Simulation summary

Q: What does optB88-vdW give for Mg substituting for Ag in AgZn2GaO4 in I-42m (1 in 4) (remark: doubtful: it includes the strain energy of another functional's geometry)?
A: The substitution energy E_sub is -4.16 eV.

Task: estimate the DFT-PBEsol result for an Al_Zn center (site 1 of 3) in MgZn₃S₄ in Cm, no. 8 (1 out of 12).
Answer: substitution energy E_sub 1.05 eV